Simulation summary

formula; space group; system; theory; remark; result
SnSi2; Imm2; -; DFT-r2SCAN; doubtful: it includes the strain energy of another functional's geometry; formation energy 0.13 eV per atom
NiK2As2; Cmcm; (100)-oriented surface, film thickness 6.4 Å; DFT (LDA); -; EA 1.92 eV